When monoclinic TiNb₂Ta₂C₅ (space group Cm) (biaxially strained by -2.4% in the (010) plane) is calculated with DFT (PBE), the volume is 10.7 Å³ per atom.
When cubic TiAs (titanium arsenide) (space group Fm3̄m) is calculated with DFT (PBE), the D(E) averaged from about 0.2 eV below to about 0.2 eV above EF is 0.800 states/eV per atom, the Fermi velocity averaged over the Fermi surface is 4.277 10⁵ m/s, the isotropic shear modulus μ (Hill approximation) is 62.64 GPa, the VRH-averaged elastic modulus E is 159.4 GPa, the elastic stiffness constant C11 is 274.4 GPa and the elastic stiffness constant C12 is 37.68 GPa.
We ran DFT-LDA on monoclinic GaAlB₄N₆ (space group Pm) and found that its theoretical bandgap energy is 2.83 eV.
We ran DFT (PBEsol) on CdZnS2 (space group P3m1) (+1.5% biaxial strain in the (11-20) plane) and found that its out-of-plane strain normal to (112̄0) is -1.459 %.
When coloradoite (mercury telluride) (+2.4% strain along [001], no Poisson relaxation) is calculated with DFT (PBEsol), the E_strain is 3.093 meV per atom and the uniaxial stress σ (positive in tension) is 1.204 GPa.
We ran DFT-LDA on cubic SiGa (space group F4̄3m) (remark: doubtful) and found that its unit-cell parameter a is 5.528 angstrom and its average nearest-neighbour interatomic distance is 2.394 angstrom.
When orthorhombic Ti₁₀Ge₅Si (space group Amm2) is calculated with PET-OMAD-S (machine-learned potential), the formation energy from the elements is -0.78 eV per atom.
We ran DFT-LDA on hexagonal MoWTe₄ (space group P6̄m2) and found that its hole effective mass mh* harmonically averaged over directions is 1.242 m_0.